Calculated properties

r²SCAN gives Sc₄MgRh [F4̄3m, cubic] an elastic shear modulus of 23 GPa and a Young's modulus of elasticity of 62 GPa.

r²SCAN predicts that Sc₆Sb₅Te [C2/m, monoclinic] has an elastic shear modulus of 43 GPa and a Young's modulus of elasticity of 107 GPa.

r²SCAN gives MnV2O4 [I41/amd] an elastic shear modulus of 55 GPa and a Young's modulus of elasticity of 150 GPa.

r²SCAN gives quaternary Heusler MnFeCoGe an elastic shear modulus of 97 GPa and a Young's modulus of elasticity of 251 GPa.